DFT results

## Sr4IrO7 [No. 113]
r2SCAN results
calculated band gap: 0.94 eV

## strontium dihydride (SrH2) [No. 225]
DD-r2SCANH with spin-orbit coupling results
lowest direct band-to-band transition energy minus band gap in DD-r2SCANH: 2.36 eV

## Sr4OBr6 [No. 186]
r2SCAN+rVV10 results
D_calc: 4.46 g/cm^3
energy relative to competing phases: -48 meV/atom
cohesive energy E_c: 4.37 eV per atom
expt.: density 4.47 g/cm³ (hexagonal, X-ray density)

## HfCu4Ga3 [No. 123]
r2SCAN results
magnetic moment per atom: 0.00 μB/atom

## KCr3As3 [No. 11], no spin
r2SCAN+rVV10 results
formation energy per atom: -0.16 eV per atom

## La(OH)3·5H2O [No. 8]
r2SCAN+rVV10 results
calculated min. direct gap: 5.00 eV

## HfOsGa2 [No. 63]
r2SCAN results
volume: 16.4 A^3/atom

## Pt8In2P [No. 123]
r2SCAN results
formation energy per atom: -0.48 eV per atom